Calculated properties

octafluorocyclobutane adsorbed on β-Si3N4(0001) with 6.0 NH2 and 6.0 NH per nm², undissociated, 0.67 molecules/nm²
functional: r2SCAN+rVV10
adsorbate charge state from Bader charge analysis (net charge, electron gain negative): -0.07 e
vacuum level shift upon adsorption: 0.19 eV

cyclo[C(CCH)CHCHCHCH] surface species on molybdenum (110)
functional: rev-vdW-DF2
sum of net atomic Bader charges over the adsorbate: -1.88 e
ΔWF on adsorption, 1.12 nm² per adsorbate: -0.65 eV
maximum harmonic vibrational wavenumber of the adsorbate: 3086 cm^-1

SiMe3F adsorbed on fluorinated α-Al2O3(0001), with 15.3 bridging F per nm², undissociated, 0.73 molecules/nm²
functional: r2SCAN+rVV10
adsorbate charge state from Bader charge analysis (net charge, electron gain negative): 0.01 e
vacuum level shift upon adsorption: -0.35 eV

tetrahydrofuran adsorbed on α-cristobalite SiO2(101) with 4.9 single silanols per nm², coverage 0.61 per nm², intact
functional: r2SCAN+rVV10
adsorbate charge state from Bader charge analysis (net charge, electron gain negative): 0.05 e
vacuum level shift upon adsorption: -0.29 eV

ring fragment cyclo[CCHCHCHCH] adsorbed on the Si-terminated Mo3Si(110) facet
functional: rev-vdW-DF2
sum of net atomic Bader charges over the adsorbate: -1.13 e
ΔWF on adsorption, 1.35 nm² per adsorbate: -0.20 eV
maximum harmonic vibrational wavenumber of the adsorbate: 3127 cm^-1

CF3COOH on an otherwise clean Ru(0001) surface, undissociated, 0.99 molecules/nm²
functional: r2SCAN+rVV10
adsorbate charge state from Bader charge analysis (net charge, electron gain negative): -0.82 e
work function change upon adsorption: 0.12 eV

H2 adsorbed on Ir(111) with an B precoverage of 23.3 nm⁻², periodic surface cell of 1.03 square nanometres
functional: rev-vdW-DF2
remark: the search may have missed a lower arrangement of the layer
sum of net atomic Bader charges over the adsorbate: -0.01 e
adsorption-induced work function change: -0.01 eV
maximum harmonic vibrational wavenumber of the adsorbate: 4260 cm^-1

N2H4 adsorption on OH- and H-covered Si(100)-2×1, one OH and one H per dimer, all OH on the same side of the row, undissociated, 0.85 molecules/nm²
functional: r2SCAN+rVV10
adsorbate charge state from Bader charge analysis (net charge, electron gain negative): 0.10 e
vacuum level shift upon adsorption: -0.58 eV

H2S on F/H-terminated GaN(10-10) (one F atop every surface Ga, one H atop every surface N), undissociated, 1.01 molecules/nm²
functional: r2SCAN+rVV10
adsorbate charge state from Bader charge analysis (net charge, electron gain negative): 0.06 e
vacuum level shift upon adsorption: -0.20 eV

SiBrCl on Si-terminated TaSi2(10-12)
functional: rev-vdW-DF2
sum of net atomic Bader charges over the adsorbate: -0.20 e
ΔWF on adsorption, 1.53 nm² per adsorbate: 0.23 eV
maximum harmonic vibrational wavenumber of the adsorbate: 505 cm^-1

SiHI2 adsorbed on Ni/Si-terminated NiSi(010) (axes b < a < c)
functional: rev-vdW-DF2
remark: a bond is so stretched that an adsorbate may be little more than its pieces; some starts fell apart, so it may be short-lived
sum of net atomic Bader charges over the adsorbate: -0.04 e
ΔWF on adsorption, 1.16 nm² per adsorbate: -0.30 eV
maximum harmonic vibrational wavenumber of the adsorbate: 2094 cm^-1

octafluorocyclobutane adsorbed on bare monoclinic ZrO2(-111), undissociated, 0.75 molecules/nm²
functional: r2SCAN+rVV10
adsorbate charge state from Bader charge analysis (net charge, electron gain negative): -0.04 e
vacuum level shift upon adsorption: -0.32 eV

CH2 on an otherwise clean Rh(111) surface, undissociated, 1.01 molecules/nm²
functional: r2SCAN+rVV10
remark: at best metastable, as a reacted form is lower in r2SCAN+rVV10
adsorbate charge state from Bader charge analysis (net charge, electron gain negative): -0.29 e
work function change upon adsorption: -0.26 eV
adsorbate spin magnetic moment from Hirshfeld partitioning (absolute value): 0.00 μ_B

CH2CHC adsorbed on Al-terminated θ-CuAl2(001)
functional: rev-vdW-DF2
sum of net atomic Bader charges over the adsorbate: -2.35 e
ΔWF on adsorption, 1.46 nm² per adsorbate: -0.06 eV
maximum harmonic vibrational wavenumber of the adsorbate: 3015 cm^-1

ZnEt2 adsorbed on a free monolayer of MoS2, undissociated, 0.72 molecules/nm²
functional: r2SCAN+rVV10
adsorbate charge state from Bader charge analysis (net charge, electron gain negative): 0.00 e
vacuum level shift upon adsorption: -0.05 eV

CH2C(O)CH2O(ads) on Cu(111)
functional: rev-vdW-DF2
sum of net atomic Bader charges over the adsorbate: -1.08 e
ΔWF on adsorption, 0.9 nm² per adsorbate: -0.57 eV
maximum harmonic vibrational wavenumber of the adsorbate: 3116 cm^-1

AlMe2Cl adsorbed on Si0.5Ge0.5(100)-(2×1), with one Cl on each dimer atom, undissociated, 0.82 molecules/nm²
functional: r2SCAN+rVV10
remark: one random arrangement of the alloy; at best metastable, as a reacted form is lower in r2SCAN+rVV10
adsorbate charge state from Bader charge analysis (net charge, electron gain negative): 0.04 e
vacuum level shift upon adsorption: -0.06 eV

SiH2Cl2 adsorbate on the Si termination of CoSi2(111) with an existing SiCl adlayer (5.4 SiCl nm⁻²), periodic surface cell of 1.12 square nanometres
functional: rev-vdW-DF2
sum of net atomic Bader charges over the adsorbate: -0.04 e
adsorption-induced work function change: 0.04 eV
maximum harmonic vibrational wavenumber of the adsorbate: 2202 cm^-1

Ni(CH3N(CH3)CH2C(CH3)O)(dmap) adsorbed on Al/Ni-terminated NiAl(110), dmap: 1-dimethylamino-2-propoxide
functional: rev-vdW-DF2
sum of net atomic Bader charges over the adsorbate: -1.39 e
ΔWF on adsorption, 1.64 nm² per adsorbate: -1.52 eV
maximum harmonic vibrational wavenumber of the adsorbate: 3047 cm^-1

Al(CH3CH(CH2)CH3)Cp adsorbed on Al-terminated RuAl(100)
functional: rev-vdW-DF2
sum of net atomic Bader charges over the adsorbate: -1.11 e
ΔWF on adsorption, 1.61 nm² per adsorbate: -0.04 eV
maximum harmonic vibrational wavenumber of the adsorbate: 3072 cm^-1

C adatom on Si-terminated tetragonal MoSi2(112)
functional: rev-vdW-DF2
remark: the surface itself rearranges
sum of net atomic Bader charges over the adsorbate: -1.96 e
ΔWF on adsorption, 1.24 nm² per adsorbate: 0.09 eV
maximum harmonic vibrational wavenumber of the adsorbate: 815 cm^-1

NH2 adsorbed on bare θ-TaN(0001), ending in Ta, undissociated, 1.12 molecules/nm²
functional: r2SCAN+rVV10
remark: the program warned about an electronic state; the surface is metastable, as it has a lower form; at best metastable, as a reacted form is lower in r2SCAN+rVV10
adsorbate charge state from Bader charge analysis (net charge, electron gain negative): -0.66 e
work function change upon adsorption: -0.55 eV
adsorbate spin magnetic moment from Hirshfeld partitioning (absolute value): 0.00 μ_B

Ga(CH3)3 on the clean Co (0001) face, undissociated, 1.19 molecules/nm²
functional: r2SCAN+rVV10
remark: at best metastable, as a reacted form is lower in r2SCAN+rVV10
adsorbate charge state from Bader charge analysis (net charge, electron gain negative): -0.22 e
work function change upon adsorption: -0.52 eV
adsorbate spin magnetic moment from Hirshfeld partitioning (absolute value): 0.07 μ_B

H2 on an otherwise clean Pt(111) surface, undissociated, 0.94 molecules/nm²
functional: r2SCAN+rVV10
remark: at best metastable, as a reacted form is lower in r2SCAN+rVV10
adsorbate charge state from Bader charge analysis (net charge, electron gain negative): 0.00 e
work function change upon adsorption: -0.07 eV